Calculated properties

formula & system & functional & remark & result \\
\hline
pristine Ru(0001) & band of the torsion of CH3 bonded to N (mixed with the skeletal bend at N bonded to two C, Hf and Ru; rock of CH3 bonded to N; the higher in wavenumber of 2 such; one mode per cell) at the reacting site after the step Hf(NMe2)4 → Hf(NMe2)3* + NMe2*, 1.0 nm² supercell & r²SCAN+rVV10 & such values missed their lab check in r2SCAN+rVV10; the product may have lower forms & harmonic frequency ω 438 cm-1; ω_harm (D in place of H) 380 cm-1 \\
amorphous SiO2 surface with 4.1 OH groups per nm² & band of the rock of CH2 bonded to C and N (mixed with the rock of CH3 bonded to C; the lower in wavenumber of 2 such; 3 modes per cell) at the reacting site before the step O-H* + O-Hf(NEtMe)3* → (O)2Hf(NEtMe)2* + HNEtMe (earlier: Hf(NEtMe)4 binds at O-H and loses NEtMe as HNEtMe), 1.5 nm² supercell & PBEsol & such values missed their lab check in r2SCAN+rVV10; one small patch, and a learned potential made the glass & intensity-weighted mean harmonic frequency 761 cm-1 \\